Computed values

formula; system; method; remark; result
monoclinic ZrO2(-111) hydroxylated to 4.5 bridged OH groups/nm²; "surface O atom (bonded to 3 Zr, and to C of the adsorbate; 1.2 Å below the adsorbate-free surface's top heavy atom) beside intact adsorbed CO2, adsorbed at a surface density of 0.75 × 10¹⁴ per cm²"; r²SCAN on r²SCAN+rVV10 geometries; a bond of the surface opens; "Bader effective charge of oxygen in the ground state -1.30 e; Q_Bader of O (final state, incl. core-hole charge) -0.78 e"
HfO2(001) (monoclinic, aminated, 3.8 bridging NH2 + 3.8 bridging OH per nm²); "O atom (in HO2; bonded to H and O; donating an H bond to O) of reacted O3 (split into HO2 (with H from the slab, on Hf) and H2NO (with NH2 from the slab, with no bond to the surface)), adsorbed at a surface density of 0.95 × 10¹⁴ per cm²"; r²SCAN on r²SCAN+rVV10 geometries; "the surface is metastable, as it has a lower form; other products may be lower; less sure, as electrons probably drifted into a level that the hole pulls down"; "Q_Bader of O (final state, incl. core-hole charge) -0.36 e; gain in QTAIM electron population of the adsorbate due to the core hole (exaggerates the charge transfer) 0.34"